compound & space group & method & result \\
\hline
triclinic Li2Cd3(SeO3)4 & P-1 & DFT (r2SCAN) & density-of-states mass of conduction electrons 2.7 m_e; effective DOS N_c (T = 300 K) 1.1e+20 cm⁻³; energy of the next conduction band above the lowest one 0.09 eV; m_h* 3.9 m_e; valence-band density-of-states effective mass 3.8 m_e; effective density of states for holes at room temperature 1.9e+20 cm⁻³ \\
rhombohedral barium indium bromide BaIn2Br6 & R3 & r2SCAN+rVV10 & density-of-states mass of conduction electrons 0.63 m_e; effective DOS N_c (T = 300 K) 1.3e+19 cm⁻³; energy of the next conduction band above the lowest one 2.01 eV; m_h* 1.6 m_e; valence-band density-of-states effective mass 3.2 m_e; effective density of states for holes at room temperature 1.5e+20 cm⁻³ \\
monoclinic lanthanum mercury osmium oxide La2HgOsO8 & C2/m & DFT (r2SCAN) & density-of-states mass of conduction electrons 2.4 m_e; effective DOS N_c (T = 300 K) 9.5e+19 cm⁻³; energy of the next conduction band above the lowest one 0.27 eV; m_h* 3.4 m_e; valence-band density-of-states effective mass 3.9 m_e; effective density of states for holes at room temperature 1.9e+20 cm⁻³ \\
orthorhombic RhSbS & Pca21 & DFT (r2SCAN) & density-of-states mass of conduction electrons 2.7 m_e; effective DOS N_c (T = 300 K) 1.1e+20 cm⁻³; energy of the next conduction band above the lowest one 0.00 eV; m_h* 0.56 m_e; valence-band density-of-states effective mass 1.5 m_e; effective density of states for holes at room temperature 4.7e+19 cm⁻³ \\
monoclinic C24H12Cl4O8S8 & C2/m & r2SCAN+rVV10 & density-of-states mass of conduction electrons 1.9 m_e; effective DOS N_c (T = 300 K) 6.7e+19 cm⁻³; energy of the next conduction band above the lowest one 0.64 eV; m_h* 33 m_e; valence-band density-of-states effective mass 12 m_e; effective density of states for holes at room temperature 1.1e+21 cm⁻³ \\
orthorhombic potassium sodium aluminum phosphide K2NaAlP2 & Ibam & r2SCAN+rVV10 & density-of-states mass of conduction electrons 0.97 m_e; effective DOS N_c (T = 300 K) 2.4e+19 cm⁻³; energy of the next conduction band above the lowest one 0.39 eV; m_h* 2.0 m_e; valence-band density-of-states effective mass 4.5 m_e; effective density of states for holes at room temperature 2.4e+20 cm⁻³ \\
tetragonal cesium potassium lead chloride Cs2KPb2Cl7 & I4/mmm & r2SCAN+rVV10 & density-of-states mass of conduction electrons 0.97 m_e; effective DOS N_c (T = 300 K) 2.4e+19 cm⁻³; energy of the next conduction band above the lowest one 0.00 eV; m_h* 0.43 m_e; valence-band density-of-states effective mass 0.89 m_e; effective density of states for holes at room temperature 2.1e+19 cm⁻³ \\
CaTi4(PO4)6 & R-3 & DFT (r2SCAN) & density-of-states mass of conduction electrons 28 m_e; effective DOS N_c (T = 300 K) 3.7e+21 cm⁻³; energy of the next conduction band above the lowest one 0.00 eV; m_h* 17 m_e; valence-band density-of-states effective mass 22 m_e; effective density of states for holes at room temperature 2.7e+21 cm⁻³ \\
rhombohedral cesium zinc indium chloride CsZn2InCl8 & R-3 & r2SCAN+rVV10 & density-of-states mass of conduction electrons 0.73 m_e; effective DOS N_c (T = 300 K) 1.6e+19 cm⁻³; energy of the next conduction band above the lowest one 2.12 eV; m_h* 6.9 m_e; valence-band density-of-states effective mass 12 m_e; effective density of states for holes at room temperature 1.1e+21 cm⁻³ \\
orthorhombic cesium strontium molybdenum fluoride CsSrMoF6 & Imma & r2SCAN+U & density-of-states mass of conduction electrons 1.2 m_e; effective DOS N_c (T = 300 K) 3.2e+19 cm⁻³; E(next same-spin CB) − E(lowest CB) 0.78 eV; separation between the spin-up and spin-down conduction band minima 0.20 eV; valence-band density-of-states effective mass 22 m_e; effective density of states for holes at room temperature 2.6e+21 cm⁻³ \\
orthorhombic lithium cobalt manganese oxide LiCoMnO4 & Imma & r2SCAN+U & density-of-states mass of conduction electrons 3.0 m_e; effective DOS N_c (T = 300 K) 1.3e+20 cm⁻³; E(next same-spin CB) − E(lowest CB) 0.00 eV; m_h* 2.8 m_e; valence-band density-of-states effective mass 2.8 m_e; effective density of states for holes at room temperature 1.2e+20 cm⁻³ \\
La2NpO6 & C2/m & DFT (r2SCAN) & density-of-states mass of conduction electrons 9.1 m_e; effective DOS N_c (T = 300 K) 6.9e+20 cm⁻³; E(next same-spin CB) − E(lowest CB) 0.25 eV; separation between the spin-up and spin-down conduction band minima 0.45 eV; m_h* 2.8 m_e; valence-band density-of-states effective mass 4.3 m_e \\
monoclinic RbCrP2O5S2 & C2 & DFT (r2SCAN) & density-of-states mass of conduction electrons 7.2 m_e; effective DOS N_c (T = 300 K) 4.9e+20 cm⁻³; E(next same-spin CB) − E(lowest CB) 0.47 eV; separation between the spin-up and spin-down conduction band minima 0.83 eV; m_h* 4.7 m_e; valence-band density-of-states effective mass 5.6 m_e \\
rhombohedral BaSr7MnTi7O24 & R3m & r2SCAN+U & density-of-states mass of conduction electrons 4.7 m_e; effective DOS N_c (T = 300 K) 2.6e+20 cm⁻³; E(next same-spin CB) − E(lowest CB) 0.00 eV; m_h* 1.9 m_e; valence-band density-of-states effective mass 5.3 m_e; effective density of states for holes at room temperature 3.1e+20 cm⁻³ \\
orthorhombic sodium silver cadmium chloride NaAgCdCl4 & Imma & r2SCAN+rVV10 & density-of-states mass of conduction electrons 0.36 m_e; effective DOS N_c (T = 300 K) 5.3e+18 cm⁻³; energy of the next conduction band above the lowest one 1.21 eV; m_h* 4.1 m_e; valence-band density-of-states effective mass 11 m_e; effective density of states for holes at room temperature 8.7e+20 cm⁻³ \\
orthorhombic Na4Ag2AsP & Amm2 & DFT (r2SCAN) & density-of-states mass of conduction electrons 0.53 m_e; effective DOS N_c (T = 300 K) 9.7e+18 cm⁻³; energy of the next conduction band above the lowest one 0.13 eV; m_h* 0.65 m_e; valence-band density-of-states effective mass 0.98 m_e; effective density of states for holes at room temperature 2.4e+19 cm⁻³ \\
Tl2CuNiCl6 & I4/mmm & r2SCAN+U & density-of-states mass of conduction electrons 8.0 m_e; effective DOS N_c (T = 300 K) 5.7e+20 cm⁻³; E(next same-spin CB) − E(lowest CB) 1.29 eV; m_h* 1.8 m_e; valence-band density-of-states effective mass 8.5 m_e; effective density of states for holes at room temperature 6.3e+20 cm⁻³ \\
orthorhombic rubidium silver actinium fluoride RbAgAc2F8 & Pmmm & DFT (r2SCAN) & density-of-states mass of conduction electrons 0.64 m_e; effective DOS N_c (T = 300 K) 1.3e+19 cm⁻³; energy of the next conduction band above the lowest one 2.12 eV; m_h* 21 m_e; valence-band density-of-states effective mass 28 m_e; effective density of states for holes at room temperature 3.7e+21 cm⁻³ \\
monoclinic rubidium ruthenium sulfide RbRuS2 & C2/c & r2SCAN+rVV10 & density-of-states mass of conduction electrons 8.9 m_e; effective DOS N_c (T = 300 K) 6.7e+20 cm⁻³; E(next same-spin CB) − E(lowest CB) 0.54 eV; m_h* 1.5 m_e; valence-band density-of-states effective mass 2.6 m_e; effective density of states for holes at room temperature 1e+20 cm⁻³ \\
monoclinic Sr6SeS5 & C2/m & r2SCAN+rVV10 & density-of-states mass of conduction electrons 1.0 m_e; effective DOS N_c (T = 300 K) 2.6e+19 cm⁻³; energy of the next conduction band above the lowest one 0.63 eV; m_h* 0.93 m_e; valence-band density-of-states effective mass 1.8 m_e; effective density of states for holes at room temperature 6.3e+19 cm⁻³ \\
Rb3LuF6 & C2/m & DFT (r2SCAN) & density-of-states mass of conduction electrons 0.53 m_e; effective DOS N_c (T = 300 K) 9.7e+18 cm⁻³; energy of the next conduction band above the lowest one 2.51 eV; energy separation between the two highest valence bands 0.00 eV \\
trigonal C6H18Cl2N18O4Zn & P3 & r2SCAN+rVV10 & density-of-states mass of conduction electrons 5.3 m_e; effective DOS N_c (T = 300 K) 3.1e+20 cm⁻³; energy of the next conduction band above the lowest one 0.06 eV; m_h* 8.5 m_e; valence-band density-of-states effective mass 16 m_e; effective density of states for holes at room temperature 1.6e+21 cm⁻³ \\
monoclinic calcium palladium fluoride CaPd2F8 & C2/m & DFT (r2SCAN) & density-of-states mass of conduction electrons 11 m_e; effective DOS N_c (T = 300 K) 8.6e+20 cm⁻³; E(next same-spin CB) − E(lowest CB) 0.00 eV; m_h* 1.9 m_e; valence-band density-of-states effective mass 11 m_e; effective density of states for holes at room temperature 9e+20 cm⁻³ \\
monoclinic Cu2MnSnTe2S2 & C2 & DFT (r2SCAN) & density-of-states mass of conduction electrons 0.17 m_e; effective DOS N_c (T = 300 K) 1.8e+18 cm⁻³; E(next same-spin CB) − E(lowest CB) 0.92 eV; m_h* 0.80 m_e; valence-band density-of-states effective mass 1.2 m_e; effective density of states for holes at room temperature 3.2e+19 cm⁻³ \\